reaction 2 Ni(CH2CHCH2)Cp(g) + SiH2Cl2(g) → Ni2Si(s) + 2 CpH(g) + 2 CH2CCH2(g) + 2 HCl(g); ωB97M-V with measured sublimation enthalpies and rev-vdW-DF2's formation energy of the solid (remark: this method missed its lab check); 298 K reaction enthalpy 0.19 eV
W(110)–amorphous HfO2–W(110) junction with O added at an areal density of 6.2 nm⁻², mean line of the regular O atoms 3 to 5.5 Å from the metal in the amorphous HfO2 in a stack; PBEsol on r2SCAN geometries (remark: one small model of the interface; the stack has a lower, rebuilt form); RMS deviation of per-atom initial-state O 1s shifts from their mean 0.21 eV